First-principles data

Task: estimate the r2SCAN+rVV10 result for tetragonal (P42/nmc) ZrO2 with Mg on 3.12% of the cation sites and Mo on 3.12% of the cation sites (stress-free, one quasi-random Zr30MgMoO64 cell) (remark: this method missed its lab check).
Answer: energy relative to the polar orthorhombic Pca2_1 phase 8.5 meV per formula unit

Task: estimate the r2SCAN+rVV10 result for Ca,W co-doped antipolar orthorhombic Pbca HfO2 with 6.25% Ca and 6.25% W on the cation sites (no applied stress, one SQS realization with cell contents Hf28Ca2W2O64) (remark: not checked against measurements).
Answer: energy relative to the polar orthorhombic Pca2_1 phase -17.6 meV per formula unit

Q: What does DFT (LDA) give for antipolar orthorhombic (Pbca) ZrO2 with Al on 12.5% of the cation sites and compensating vacancies on 3.12% of the O sites, with the dopants clustered on neighbouring sites (unstrained Zr28Al4O62 supercell) (remark: not checked against measurements)?
A: The energy relative to the polar orthorhombic Pca2_1 phase is -6.1 meV per formula unit.

Task: estimate the HSE06 on r2SCAN+rVV10 geometries result for t-phase HfO2 (space group P42/nmc) with 3.12 cation% Mg and 3.12 cation% Mo (no applied stress, one SQS realization with cell contents Hf30MgMoO64) (remark: the same calculation in r2SCAN+rVV10 missed its lab check).
Answer: energy relative to the polar orthorhombic Pca2_1 phase 43.2 meV per formula unit

Q: What does r2SCAN+rVV10 give for tetragonal (P42/nmc) HfO2 with Sc on 6.25% of the cation sites and Mo on 3.12% of the cation sites (stress-free, one quasi-random Hf29Sc2MoO64 cell) (remark: this method missed its lab check)?
A: The energy relative to the polar orthorhombic Pca2_1 phase is 59.8 meV per formula unit.

Task: estimate the HSE06 on r2SCAN+rVV10 geometries result for Ba,W co-doped antipolar orthorhombic Pbca HfO2 with 3.12% Ba and 3.12% W on the cation sites (no applied stress, one SQS realization with cell contents Hf30BaWO64) (remark: not checked against measurements).
Answer: energy relative to the polar orthorhombic Pca2_1 phase -13.8 meV per formula unit

Q: What does DFT (LDA) give for non-polar orthorhombic (Pbcn) HfO2 with Al on 12.5% of the cation sites and W on 6.25% of the cation sites (stress-free, one quasi-random Hf26Al4W2O64 cell) (remark: not checked against measurements)?
A: The energy relative to the polar orthorhombic Pca2_1 phase is 25.0 meV per formula unit.

Task: estimate the DFT (LDA) result for t-phase Hf0.5Zr0.5O2 (space group P42/nmc) with 12.5 cation% La and 6.25 cation% Mo (no applied stress, one SQS realization with cell contents Hf13Zr13La4Mo2O64) (remark: the same calculation in r2SCAN+rVV10 missed its lab check; the tetragonal cell is distorted, and is tetragonal only on average).
Answer: energy relative to the polar orthorhombic Pca2_1 phase -29.3 meV per formula unit

Task: estimate the DFT-PBEsol result for antipolar o-ZrO2 (Pbca) with 18.8% Tb cation substitution compensated by 4.69% vacancies on the O sublattice (no applied stress, one SQS realization with cell contents Zr26Tb6O61) (remark: not checked against measurements; the polar phase is strongly distorted; a more distorted form of the stress-free polar phase is lower; the antipolar phase is strongly distorted; a more distorted form of the stress-free antipolar phase is lower).
Answer: energy relative to the polar orthorhombic Pca2_1 phase -10.5 meV per formula unit

Q: What does DFT (r2SCAN) give for P21/c Hf0.25Zr0.75O2 with 12.5% of the cations replaced by La, charge-balanced by O vacancies at 3.12% site concentration (no applied stress, one SQS realization with cell contents Zr21Hf7La4O62) (remark: not checked against measurements; the polar phase is strongly distorted)?
A: The energy relative to the polar orthorhombic Pca2_1 phase is -10.6 meV per formula unit.

Task: estimate the HSE06 on r2SCAN+rVV10 geometries result for tetragonal (P42/nmc) Hf0.5Zr0.5O2 with Al on 3.12% of the cation sites, Sc on 3.12% of the cation sites and compensating vacancies on 1.56% of the O sites (stress-free, one quasi-random Hf15Zr15AlScO63 cell) (remark: the same calculation in r2SCAN+rVV10 missed its lab check).
Answer: energy relative to the polar orthorhombic Pca2_1 phase 24.3 meV per formula unit

Task: estimate the DFT (LDA) result for antipolar orthorhombic (Pbca) HfO2 with Ba on 6.25% of the cation sites and Ta on 12.5% of the cation sites (stress-free, one quasi-random Hf26Ta4Ba2O64 cell) (remark: not checked against measurements).
Answer: energy relative to the polar orthorhombic Pca2_1 phase -19.3 meV per formula unit

Q: What does DFT-PBEsol give for t-phase Hf0.5Zr0.5O2 (space group P42/nmc) with 3.12 cation% Al and 3.12 cation% P (no applied stress, one SQS realization with cell contents Hf15Zr15AlPO64) (remark: the same calculation in r2SCAN+rVV10 missed its lab check; the tetragonal cell is distorted, and is tetragonal only on average)?
A: The energy relative to the polar orthorhombic Pca2_1 phase is -25.2 meV per formula unit.

Q: What does r2SCAN+rVV10 give for t-phase ZrO2 (space group P42/nmc) with 6.25 cation% Sc and 3.12 cation% Mo (no applied stress, one SQS realization with cell contents Zr29Sc2MoO64) (remark: this method missed its lab check)?
A: The energy relative to the polar orthorhombic Pca2_1 phase is 14.6 meV per formula unit.

Task: estimate the DFT (LDA) result for P21/c Hf0.75Zr0.25O2 with 3.12% of the cations replaced by Mg, charge-balanced by O vacancies at 1.56% site concentration (no applied stress, one SQS realization with cell contents Hf23Zr8MgO63) (remark: not checked against measurements).
Answer: energy relative to the polar orthorhombic Pca2_1 phase -44.8 meV per formula unit

Task: estimate the HSE06 on r2SCAN+rVV10 geometries result for antipolar orthorhombic (Pbca) ZrO2 with La on 6.25% of the cation sites and F on 3.12% of the anion sites (stress-free, one quasi-random Zr30La2O62F2 cell) (remark: not checked against measurements).
Answer: energy relative to the polar orthorhombic Pca2_1 phase -0.5 meV per formula unit